Mg3Au2Zn4 [C2/m] by r²SCAN => 450 nm reflectance 70 %, 550 nm reflectance 72 %, 633 nm reflectance 74 %, 650 nm reflectance 75 %
Ba3Au2In4 [C2/m] by r²SCAN => 450 nm reflectance 47 %, 550 nm reflectance 58 %, 633 nm reflectance 58 %, 650 nm reflectance 57 %
SrPdBi3 [Pmn2_1] by r2SCAN+rVV10 => 450 nm reflectance 52 %, 550 nm reflectance 53 %, 633 nm reflectance 54 %, 650 nm reflectance 54 %
HfAsSe [Immm] by r²SCAN => 450 nm reflectance 42 %, 550 nm reflectance 41 %, 633 nm reflectance 42 %, 650 nm reflectance 42 %
Hf2PtAu3 [P4mm] by r²SCAN => 450 nm reflectance 50 %, 550 nm reflectance 46 %, 633 nm reflectance 42 %, 650 nm reflectance 42 %
Ca2IrPt3Ga4 [P-4m2] by r²SCAN => 450 nm reflectance 58 %, 550 nm reflectance 62 %, 633 nm reflectance 61 %, 650 nm reflectance 61 %
LaAu3Ga2 [C2/m] by r²SCAN => 450 nm reflectance 47 %, 550 nm reflectance 58 %, 633 nm reflectance 64 %, 650 nm reflectance 64 %
Ni4Zn3Ga2 [C2/m] by r²SCAN => 450 nm reflectance 41 %, 550 nm reflectance 47 %, 633 nm reflectance 53 %, 650 nm reflectance 55 %